{"formula": "Al3AsSb2", "sg": "No. 119", "xc": "SCAN", "hole mass (harmonic mean over directions) [m_e]": 0.207}
{"formula": "SnSi6C7", "sg": "No. 160", "case": "-1% biaxial strain in the (11-20) plane", "xc": "GFN1-xTB (tight binding)", "hole mass (harmonic mean over directions) [m_e]": 1.948}